Calculations on Fe₃SiV₂ (P6₃/mmc, #194) with DFT (LDA) yield a near-Fermi-level density of states (DOS, window half-width ≈ 0.4 eV) of 1.319 states/eV per atom, a spin polarization P close to the Fermi level of -4.01 % and a largest atomic spin magnetic moment of 1.329 μB.
With DFT-r2SCAN, we obtain for As on the Si site (8-fold site) in Hf₅Si₄ (P6₃/mcm, #193) (doped with 12.5% arsenic) a near-Fermi-level density of states (DOS, window half-width ≈ 0.4 eV) of 0.362 states/eV per atom.
With TM, we obtain for Zr on the Hf site in ordered Hf₀.₂Ti₀.₈N (I4/mmm, #139) (1 in every 5 substituted) a near-Fermi-level density of states (DOS, window half-width ≈ 0.4 eV) of 0.417 states/eV per atom.
Calculations on Ba₂CuO₄Zn (P4/mmm, #123) with revTPSS yield a near-Fermi-level density of states (DOS, window half-width ≈ 0.4 eV) of 0.097 states/eV per atom.
Calculations on O on the N site (site 2 of 2) in AsIn₄N₂P (R3m, #160) (1 in every 8 substituted) with r2SCAN+SOC yield a near-Fermi-level density of states (DOS, window half-width ≈ 0.4 eV) of 0.107 states/eV per atom.
Calculations on Rh₂Ru (P3̄m1, #164) with DFT-r2SCAN yield a near-Fermi-level density of states (DOS, window half-width ≈ 0.4 eV) of 1.086 states/eV per atom.
With DFT-HSE06, we obtain for a neutral Zn-on-Ag antisite in IrAg2Zn5 (C2/m) (32-atom cell) a near-Fermi-level density of states (DOS, window half-width ≈ 0.4 eV) of 0.232 states/eV per atom.
With DFT-HSE06, we obtain for Pb on the Ga site in CoGaSn (F4̄3m, #216) (1 in every 8 substituted) a near-Fermi-level density of states (DOS, window half-width ≈ 0.4 eV) of 0.480 states/eV per atom.